Calculated properties

| formula | symmetry | case | method | lattice parameter a [Å] | unit-cell edge length c [Å] | density ρ [g/cc] | mean NN distance [Å] | minimum first-shell coordination distance d_min of N [Å] | longest N bond length in the first coordination shell [Å] |
|---|---|---|---|---|---|---|---|---|---|
| WMoN | No. 109 | -1% uniaxial strain parallel to [110] | PBEsol | 4.222 | 7.955 | 13.77 | 2.092 | 2.091 | 2.113 |